PtAgCu₃ (R3m), in the unit cell of NiAgCu₃ by LDA => density of states N(E) averaged over approximately EF ± 0.2 eV 0.307 states/eV per atom
Ta₂Nb₄C₃ (P3m1) by LDA => density of states N(E) averaged over approximately EF ± 0.2 eV 0.350 states/eV per atom
Lu₂ZrN₃ (P-3m1) by BLYP => density of states N(E) averaged over approximately EF ± 0.2 eV 0.187 states/eV per atom
δ-AuSn by PBEsol => density of states N(E) averaged over approximately EF ± 0.2 eV 0.321 states/eV per atom, mean Fermi velocity ⟨vF⟩ 11.41 10⁵ m/s, direction-averaged Drude plasma frequency 7.367 eV, basal-plane Drude plasma energy ħω_p 7.586 eV, c-axis Drude plasma frequency 6.908 eV, directionally averaged resistivity–mean free path product 10.91 10⁻¹⁶ Ω m²
CaCu₄Cd (F-43m), in the unit cell of CaCu₄In by mBEEF => density of states N(E) averaged over approximately EF ± 0.2 eV 0.527 states/eV per atom
Hf₂PS₂ (R-3m) by r²SCAN+D3(BJ) => density of states N(E) averaged over approximately EF ± 0.2 eV 0.304 states/eV per atom
Zr4PtZn (Cmmm) by HSE06 => density of states N(E) averaged over approximately EF ± 0.2 eV 0.517 states/eV per atom, Hill-averaged shear modulus GH 46.83 GPa, VRH Young's modulus 125.1 GPa, νH 0.336, vL (polycrystal) 4.705 km/s, speed of sound (shear waves, polycrystal) 2.341 km/s
TiIrCu₂ (P4/mmm) by PBEsol => density of states N(E) averaged over approximately EF ± 0.2 eV 0.868 states/eV per atom, mean Fermi velocity ⟨vF⟩ 2.664 10⁵ m/s, Hill-averaged shear modulus GH 72.27 GPa, VRH Young's modulus 194.4 GPa, elastic stiffness c11 279.4 GPa, elastic stiffness c12 196.6 GPa
TaAu (P4/mmm), in the unit cell of TaPt by rMS-RPBEl => density of states N(E) averaged over approximately EF ± 0.2 eV 0.655 states/eV per atom, mean Fermi velocity ⟨vF⟩ 6.523 10⁵ m/s
CaYIrRh₃ (R3m) by vdW-DF-cx => density of states N(E) averaged over approximately EF ± 0.2 eV 0.838 states/eV per atom
NaInS (Cmcm) by HSE06 => density of states N(E) averaged over approximately EF ± 0.2 eV 0.041 states/eV per atom
CmCo₂ (Fd-3m) by optPBE-vdW (remark: not the ground state) => density of states N(E) averaged over approximately EF ± 0.2 eV 1.273 states/eV per atom, spin polarization near EF -29.54 %, largest local spin magnetic moment μ_spin 6.456 μ_B
YZrO₂ (P4/mmm) by HISS => density of states N(E) averaged over approximately EF ± 0.2 eV 0.381 states/eV per atom, mean Fermi velocity ⟨vF⟩ 6.471 10⁵ m/s
Ru₃Ir (P-6m2) by LDA => density of states N(E) averaged over approximately EF ± 0.2 eV 0.731 states/eV per atom, mean Fermi velocity ⟨vF⟩ 6.305 10⁵ m/s, energy per atom referenced to the P63/mmc structure 24.58 meV atom⁻¹
Mo₃W (Pm-3n), in the unit cell of Ta₃W by WC (remark: doubtful) => density of states N(E) averaged over approximately EF ± 0.2 eV 0.554 states/eV per atom
PtNi2Co3 (P4/mmm), on the lattice of PtNi2Al3 by HSE06 (remark: doubtful: the run may have ended in a false, metastable or unconverged electronic or spin state) => density of states N(E) averaged over approximately EF ± 0.2 eV 0.397 states/eV per atom, spin polarization near EF -46.67 %, largest local spin magnetic moment μ_spin 2.221 μ_B